Computed values

Crystal, Space group, Functional, Average volume per atom [A^3/atom]
NaInS, Cmcm, HSE06 hybrid DFT, 25.4